* monoclinic ZrO2 (P21/c), Al on Zr's site next to Cl on O's site, charge -1, spin 1/2, on the O site with 3 Zr at a mean 2.09 Å, about C1 symmetry, nucleus: Zr with 6 O at 2.11 to 2.29 Å and 1 Cl at 2.52 Å, with the most spin: DD-PBE0 on HSE06 geometries (remark: not checked against measurements) quadrupole interaction constant eQV_zz/h for zirconium-91 -21.7 MHz
* ordered Hf<sub>0.5</sub>Zr<sub>0.5</sub>O<sub>2</sub> (No. 7), (Sc<sub>Hf</sub> + H<sub>i</sub>) complex, polar orthorhombic phase, Hf and Zr in alternate (001) planes, charge -1, spin 1/2, about C1 symmetry, nucleus: Zr with 7 O at 2.04 to 2.29 Å, 3.55 Å from the atom with the most spin: DFT-HSE06 (remark: not checked against measurements; this charge is never the stable one) quadrupole interaction constant eQV_zz/h for zirconium-91 20.7 MHz, asymmetry of the EFG tensor 0.71